We ran PBEsol on r²SCAN+rVV10 geometries on RP-phase Ca3Hf2O7 ((001) film at +2% biaxial strain, space group Cmc21, the ideal Ruddlesden-Popper cell's axes a ≤ b) (remark: not checked against measurements) and found that its ⟨Z*aa⟩ of Ca is 2.37 e, its mean Born charge of calcium in the b direction is 2.37 e, its average Born effective charge of Ca along the c axis is 2.47 e, its ⟨Z*aa⟩ of Hf is 5.52 e, its mean Born charge of hafnium in the b direction is 5.52 e and its average Born effective charge of Hf along the c axis is 5.11 e.
We ran PBEsol on r²SCAN+rVV10 geometries on perovskite-structured CaZrO3 (stress-free, space group Pnma, pseudocubic axes a ≤ b ≤ c) (remark: not checked against measurements) and found that its ⟨Z*aa⟩ of Ca is 2.35 e, its mean Born charge of calcium in the b direction is 2.45 e, its average Born effective charge of Ca along the c axis is 2.45 e, its ⟨Z*aa⟩ of Zr is 5.74 e, its mean Born charge of zirconium in the b direction is 5.85 e and its average Born effective charge of Zr along the c axis is 5.85 e.